Computed values

[r2SCAN+rVV10] NH2/H-terminated Si(100)-(2×1) (one of each per dimer, all NH2 on the same side of the dimer row), Cl atom (bonded to Si; Cl-Si 2.11 Å; one of 3 alike) of intact adsorbed SiCl4, surface coverage 0.85 nm⁻²: vertical position with respect to the top non-H surface atom prior to adsorption = 0.1 Å
[r2SCAN+rVV10] clean monoclinic ZrO2(001) surface, O atom (in ClMoO2; bonded to Mo, and to Zr of the surface; O-Mo 1.77 Å, O-surface Zr 2.20 Å) of reacted MoO2Cl2 (split into ClMoO2 (on O and Zr) and Cl (on Zr)), surface coverage 0.93 nm⁻² (remark: the surface is metastable, as it has a lower form; other products may be lower): vertical position with respect to the top non-H surface atom prior to adsorption = 1.1 Å